Calculated properties

Formula & Symmetry & Case & Theory & Result \\
\hline
CaZnO2 & R-3m & - & rigid-ion Morse (force field) & Voigt–Reuss–Hill shear modulus 65.21 GPa; modulus of elasticity (Hill average) 169.6 GPa; C11 203.5 GPa; C12 113.5 GPa; C13 95.78 GPa; C33 262.2 GPa \\
TaBiBa$_2$S$_6$ & Fm$\bar{3}$m, No. 225 & pressure: 8 GPa & HSE06@PBE & calculated lowest direct band-gap energy E$_{dir}$ 1.704 eV \\